We ran r2SCAN meta-GGA on K2O6TeTh (Fm-3m) and found that its rms displacement along one axis at 0 K (K) is 0.058 Å, its rms displacement along one axis at 0 K (Th) is 0.025 Å, its rms displacement along one axis at 0 K (Te) is 0.027 Å and its rms displacement along one axis at 0 K (O) is 0.062 Å.
When CaFr2H4 (I4/mmm) is calculated with r2SCAN meta-GGA, the rms displacement along one axis at 0 K (Fr) is 0.044 Å, the rms displacement along one axis at 0 K (Ca) is 0.056 Å and the rms displacement along one axis at 0 K (H) is 0.169 Å.
We ran r2SCAN meta-GGA on norbergite (F2Mg3O4Si) and found that its rms displacement along one axis at 0 K (Mg) is 0.049 Å, its rms displacement along one axis at 0 K (Si) is 0.040 Å, its rms displacement along one axis at 0 K (O) is 0.052 Å and its rms displacement along one axis at 0 K (F) is 0.058 Å.
We ran r2SCAN+U on Mg3Ni5O8 (R-3m) and found that its rms displacement along one axis at 0 K (Mg) is 0.047 Å, its rms displacement along one axis at 0 K (Ni) is 0.037 Å and its rms displacement along one axis at 0 K (O) is 0.052 Å.
When B2Ba2S6Sr (C2/m) is calculated with r2SCAN+rVV10, the rms displacement along one axis at 0 K (Ba) is 0.044 Å, the rms displacement along one axis at 0 K (Sr) is 0.046 Å, the rms displacement along one axis at 0 K (B) is 0.062 Å and the rms displacement along one axis at 0 K (S) is 0.060 Å.
When potassium hexafluoroarsenate (KAsF6) (R-3) is calculated with r2SCAN meta-GGA, the rms displacement along one axis at 0 K (K) is 0.068 Å, the rms displacement along one axis at 0 K (As) is 0.043 Å and the rms displacement along one axis at 0 K (F) is 0.072 Å.
We ran r2SCAN+U on FeMg30O32Zn (P4/mmm) and found that its rms displacement along one axis at 0 K (Mg) is 0.047 Å, its rms displacement along one axis at 0 K (Zn) is 0.039 Å, its rms displacement along one axis at 0 K (Fe) is 0.038 Å and its rms displacement along one axis at 0 K (O) is 0.051 Å.
We ran r2SCAN+rVV10 on GeSbTe3 (R-3) and found that its rms displacement along one axis at 0 K (Ge) is 0.045 Å, its rms displacement along one axis at 0 K (Sb) is 0.045 Å and its rms displacement along one axis at 0 K (Te) is 0.044 Å.